Computed values

1. ordered Cd0.8Hg0.2S [I-4]: PBEsol bulk modulus K 61 GPa
2. tantalum tungsten carbide Ta2WC3 [C2/m]: r²SCAN atomic volume 10.9 Å3/atom
3. β-elemental tin [I41/amd], +2% isotropic strain within the (001) plane: PBE length of lattice vector a 6.050 Å, lattice constant c 3.184 Å, ρ 6.765 g/cc, mean nearest-neighbour (NN) spacing 3.128 Å, minimum first-shell distance around Sn 3.128 Å, distance from tin to the furthest atom in its first coordination sphere 3.184 Å; vs experimental value: unstrained Sn (β (white), I41/amd): density 7290 kg/m³ (293 K); unstrained Sn (β, I41/amd): a = 5.83, c = 3.18 Å
4. SrCaTiFeO6 [F-43m], on the lattice of SrCaZrFeO6: PBE (remark: doubtful) density of states N(E) averaged over approximately EF ± 0.2 eV 0.377 states/eV per atom, spin polarization around the Fermi energy -8.62 %, max. atomic spin moment ms 2.650 μB